zinc-blende GaAs (F-43m), B on Ga's site next to interstitial H, charge -1, atom: As with 1 B at 2.13 Å and 3 Ga at 2.45 to 2.48 Å, 2.1 Å from the defect; PBEsol ΔSCF on r²SCAN geometries (remark: such values missed their lab check; one k-point can split like atoms by about 0.3 eV); ΔBE(As 3d) vs. defect-free bulk -0.14 eV
CuAu-I ordered In₀.₅Ga₀.₅As, nearest-neighbor Hᵢ–Hᵢ pair, In and Ga in alternate (001) planes (the real alloy is mostly random), charge 0, atom: As with 2 Ga at 2.46 to 2.51 Å and 2 In at 2.65 Å, 2.6 Å from the defect; r²SCAN ΔSCF (remark: such values missed their lab check; one k-point can split like atoms by about 0.3 eV); ΔBE(As 3d) vs. defect-free bulk -0.03 eV; initial-state As 3d binding-energy shift with respect to the pristine crystal -0.01 eV; final-state contribution to the As 3d core-level shift relative to the perfect crystal -0.02 eV
Al₂O₃-covered, arsenic-terminated In₀.₅Ga₀.₅As(001), As atom (bonded to 1 As at 2.55 Å, 1 Ga at 2.59 Å and 1 In at 2.76 Å; 0.0 Å from the defect's centre; 0.9 Å into the In0.5Ga0.5As from the interface) at an As dangling bond (backed by one Al, one Ga and one In) (charge +1; 0.9 Å into the In0.5Ga0.5As from the interface) in a stack; r²SCAN ΔSCF on HSE06 geometries (remark: atoms' shifts narrowly missed their lab check; one small model of the interface; the alloy is an ordered stand-in; atoms move off their sites; the defect has rebonded away from its first site); ΔBE(As 3d) vs. the interior average of defect-free In₀.₅Ga₀.₅As 0.78 eV
diamond cubic silicon, nearest-neighbor Sn(Si)–As(Si) pair, charge +1, atom: As with 3 Si at 2.40 Å and 1 Sn at 2.61 Å, part of the defect; r²SCAN ΔSCF (remark: such values missed their lab check; one k-point can split like atoms by about 0.3 eV); As 3d core-level shift with respect to As_Si in the +1 charge state -0.19 eV; As 3d BE shift due to initial-state effects, relative to the As-on-Si defect at q = +1 -0.17 eV; core-hole screening contribution to the As 3d binding-energy shift with respect to substitutional As_Si with charge +1 -0.02 eV